[PBE] Co2AgAl (P-6m2, hexagonal): average DOS within approximately ±0.2 eV of the Fermi level = 1.122 states/eV per atom, mean magnitude of the group velocity on the Fermi surface = 2.216 10⁵ m/s, spin polarisation of the electronic states near the Fermi level = -52.06 %, largest single-site spin moment (m_max) = 1.096 μ_B, polarization-averaged intraband plasma energy = 4.762 eV, Drude ħω_p (ab-plane component) = 4.742 eV